Simulation summary

When a Zn atom (bonded to 4 O at 1.87 to 2.08 Å) in gallium zinc oxide (amorphous, 1 Ga per 2 Zn) (defect-free, quenched sample 7) is calculated with r²SCAN (remark: such values missed their lab check; a learned potential made the glass), the ⁶⁷Zn quadrupole coupling C_Q (eQV_zz/h) is -29.9 MHz and the quadrupolar asymmetry parameter η_Q is 0.81. We ran rev-vdW-DF2 on the decomposition of Si2H6* to SiH3SiH2* + H* over silicon-terminated TaSi2(10-12) with preadsorbed chlorine (9.2 atoms/nm²) (1.53 nm² cell) (remark: this method missed its lab check on clean surfaces' barriers; the layer has a lower arrangement that the search missed; the surface itself rearranges; counts from the reactant's rearranged layer; the top may be too high, as its layer is in a higher form than the reactant's; may include a further rebuilding of the surface; the layer is metastable; no saddle was found on the path; it binds differently on the clean surface; the clean surface's value is doubtful) and found that its E_max(covered) − E_max(clean) along the proposed path, each referenced to the gas is 2.50 eV. When a perovskite (SrZrO3)_8 cell with Zr occupying 1 of the Sr positions and 1 more left vacant (lowest arrangement found, stress-free, space group Pmm2, pseudocubic axes a ≤ b ≤ c, single domain at 0 K and fixed strain) is calculated with DFT-LDA (remark: not checked against measurements; the cell is polar, so this may be a frozen ferroelectric's response), the ε_r along a between E = −1 and +1 MV/cm is 50.0, the P_a(1 MV/cm) − P_a(0) is 4.33 μC/cm2 and the dielectric energy density under a field of 1 MV/cm applied along a is 2.14 J/cm³. We ran r²SCAN on an In atom (bonded to 5 O; to 6 O without the defect; 3.60 Å from the defect) at interstitial H (charge -1; as a hydroxyl; nearest metals In at 2.4 Å, Zn at 2.5 Å, In at 2.7 Å, In at 2.9 Å and In at 2.9 Å) in indium zinc oxide (amorphous, 5 In per 1 Zn) (remark: not checked against measurements; a learned potential made the glass; it may ionize in a larger cell; metals trap two of the electrons, and in HSE06 such forms are almost never as stable as charge +1; without the cell's charged background, about 0.2 eV higher per unit of positive charge; with the core hole its sign may differ) and found that its ΔE_B(In 1s, initial state) with respect to the pristine-film In average is 0.25 eV and its initial-state contribution to the In 1s binding energy shift, referenced to the same atom with no defect present is -0.18 eV. When an O atom (bonded to 1 Ga and 3 Zn; 3.40 Å from the defect) at an O vacancy holding one H (charge -1; as H on metal; the missing O was bonded to 1 Ga and 3 Zn; nearest metals Ga at 1.7 Å, Zn at 1.8 Å, Zn at 2.3 Å, Zn at 2.6 Å and Zn at 3.1 Å) in gallium zinc oxide (amorphous, 1 Ga per 5 Zn) is calculated with r²SCAN (remark: such values missed their lab check; a learned potential made the glass; it may ionize in a larger cell; metals trap two of the electrons, and in HSE06 such forms are almost never as stable as charge +1), the ¹⁷O QCC (C_Q) is 2.88 MHz and the quadrupolar asymmetry parameter η_Q is 0.73. When a substitutional Tc impurity at the Ga site in monoclinic gallium sesquioxide (charge +1, spin 3/2, on the Ga site with 6 O at a mean 2.00 Å, about Cs symmetry, nucleus: Ga with 6 O at 1.91 to 2.13 Å, 3.14 Å from the atom with the most spin, mean of 2 alike) is calculated with PBEsol on HSE06 geometries (remark: the isotropic part lacks core polarization), the ⁶⁹Ga isotropic hyperfine coupling is 37.2 MHz and the ⁶⁹Ga anisotropic hyperfine parameter b (A∥ = a + 2b) is 1.16 MHz. When a Ge–Hf defect pair (Ge_{Si}–Hf_{Si}) in β-Si3N4 (net spin 1 μB at charge -1 and 0 μB at charge -2, in a metastable form at charge -2) is calculated with DD-r²SCAN (remark: one charge is never the lowest (negative U); such barriers missed their lab check, and real ones can be far lower), the classical electron-capture energy barrier from the crossing of the configuration-coordinate curves, initial charge -1 is 0.00 eV and the Marcus barrier for electron capture in charge state -1 is 0.01 eV. When the reaction Si-C + H2S → Si-SH + H-C of one molecule with one Si-C bond in amorphous SiOCN with 11 at.% H (Si40O40N18C10H14 model) (at one 1.98 Å bond picked for a low transition state and for a low product, with the attacked Si bonded to 2 O, 1 N and 1 C, and the leaving C to 2 H and 2 Si at angles of 97°, 109° and 140° to the bond) is calculated with rev-vdW-DF2 on r²SCAN+rVV10 geometries (remark: barely checked against measurements; the glass is a bond-switching model; probably about 0.2 eV too low, to judge by coupled cluster on molecules), the transition-state energy above the molecule's lowest state beside the bond is 1.06 eV. When Ta(CH3)3Cl2 + Si2H6 → Ta(SiH3)(CH3)2Cl2 + SiH3CH3 (silylation, gas phase) is calculated with r²SCAN-D4 on a saddle from the learned potential OrbMol-v2 (remark: not checked against measurements; DFT didn't confirm this saddle), the relative electronic energy ΔE of the singlet TS (separated reactants as zero) is 127.7 kJ mol⁻¹. When a Si atom (bonded to N and H, and to 3 W of the surface) of intact adsorbed SiH3(NiPr2) on bare W(110) surface (coverage 0.88 per nm²) is calculated with PBEsol ΔSCF on r²SCAN+rVV10 geometries (remark: not checked against measurements; partly dissociated, with a bond stretched by over 18%; at best metastable, as a reacted form is lower), the Si 2p3/2 CLS (reference: Si bonded to 3 H and N in SiH3(NiPr2) gas, WF of the adsorbate-free surface added) is -1.09 eV. When an isolated Co adatom on Cu(111) covered with 0.25 ML of C is calculated with RPBE (remark: not checked against measurements; the adatom is metastable, as it's lower once it enters or rearranges the surface; functionals disagree on its spin; the added element's arrangement is assumed), the minimum activation energy for surface diffusion by hopping is 2.034 eV. When Al on Ge's site next to Al on Ge's site in rutile GeO2 in P42/mnm (charge 0, spin 1, about Cs symmetry, nucleus: O with 2 Ge at 1.88 Å and 1 Al at 1.89 Å, 2.65 Å from the atom with the most spin, mean of 2 alike) is calculated with HSE, the isotropic hyperfine parameter a for ¹⁷O is -4.12 MHz, the electron–nuclear dipolar coupling constant T for ¹⁷O (A∥ = A_iso + 2T) is -3.37 MHz, the ¹⁷O C_Q is 6.69 MHz, the electric field gradient asymmetry parameter is 0.28, the Voronoi atomic spin population ρ is 0.048 electrons and the net s-electron spin within the atom's projector augmented-wave sphere is 0.001 electrons. When the reaction TiCl3* → TiCl2* + Cl* (further dissociation; following TiCl4 → TiCl3* + Cl*; the grafted Ti is bonded to two Ge of the surface) on clean Ge(100)-p(2×2) with buckled dimers (1.28 nm² cell) is calculated with rev-vdW-DF2//r²SCAN+rVV10 (remark: not checked against measurements; a spin crossing wasn't calculated; a state may be no true minimum), the ΔE‡_rev is 0.30 eV. When an O atom (bonded to 3 Ga; 2.64 Å from the defect) at an O vacancy (charge +2; the missing O was bonded to 2 Ga and 1 Zn; nearest metals Zn at 1.9 Å, Ga at 2.5 Å, Ga at 2.8 Å, Ga at 2.8 Å and Ga at 3.2 Å) in gallium zinc oxide (amorphous, 2 Ga per 1 Zn) is calculated with LAK on r²SCAN geometries (remark: such values missed their lab check; a learned potential made the glass), the ¹⁷O QCC (C_Q) is 6.19 MHz. When the band of the O-H stretch of weakly hydrogen-bonded OH bonded to Si (the higher in wavenumber of 2 such; 2 modes per cell) at the reacting site before the step O-H* + Ru(EtCp)(dmpd) → O-Ru(EtCp)* + Hdmpd (dmpd = 2,4-dimethylpentadienyl) on low-cristobalite SiO2(101) (single-silanol coverage: 4.9 nm⁻²) (1.6 nm² cell) is calculated with rev-vdW-DF2 (remark: not checked against measurements), the surface-normal component of the infrared intensity per cell is 6.0 km/mol. We ran r²SCAN+rVV10 on the reaction Si-O + HBr → Si-Br + H-O of one molecule with one Si-O bond in OH-containing amorphous SiO2 (OH/Si molar ratio 1/6, cell composition Si36O75H6) (lowest found in a search over such bonds) (remark: barely checked against measurements; the glass is a bond-switching model; probably about 0.2 eV too low, to judge by coupled cluster on molecules; a higher saddle may lie on the way) and found that its relative TS energy ΔE_TS (w.r.t. the gas-phase reactant and guest-free glass) is 0.63 eV.